First-principles data

PBEsol + Landauer transport predicts that the (10-14)[1-210] symmetric tilt grain boundary in AlB2-type TiB2 (remark: the same calculation in r2SCAN missed its lab check on pure metals' clean boundaries) has a RA of 5.52 fΩ m², a mean electron reflection probability of 62.2 % and a G/A (Landauer) of 0.1126 ×10¹⁵ S/m². DFT (r2SCAN) gives the O<sub>2</sub> interstitial in amorphous InGaZnO<sub>4</sub> with a low mass density of 4.75 g cm⁻³ (site next to a void, relaxing at q = 0 to triplet O<sub>2</sub> with no O–metal bonds) (remark: a learned potential made the glass; not checked against measurements, and a related check on crystals missed; one site in one model; in a larger cell the conduction band may take its electrons; includes a lasting rearrangement of the glass) a transition level (2-/0) below E<sub>c</sub> of 0.04 eV and a double acceptor level (2-/-) below E<sub>c</sub> of -0.33 eV.